Formula & Space group & Case & Functional & Density of states within about 0.4 eV of the Fermi level [states/eV per atom] \\
\hline
WGeSi & P4/nmm & neutral O interstitial, 24-atom cell & r²SCAN & 0.293 \\
Pt$_{4}$Sn$_{4}$S$_{4}$SbSe$_{11}$ & P3m1, No. 156 & - & PBE+D3(BJ) & 0.290 \\
Hf$_{4}$SiCN$_{2}$ & C2/m, No. 12 & - & GGA-PBE & 0.323 \\
ZrSi$_{2}$ (zirconium disilicide) & C2/c, No. 15 & Y$_{Zr}$ center, 1 in 10 & PW91 & 0.221 \\
Mo$_{2}$Hf$_{2}$SeTe$_{7}$ & Pm, No. 6 & - & LDA & 0.349 \\
Y3InP4 & Pm-3m & neutral Y-on-In antisite, 32-atom cell & GGA-PBEsol & 0.168 \\
Ga$_{4}$NAs$_{3}$ & Cm, No. 8 & - & PBEsol+D3 & 0.071 \\
NiCo$_{2}$Si$_{6}$ & P-3m1, No. 164 & - & LDA & 0.241 \\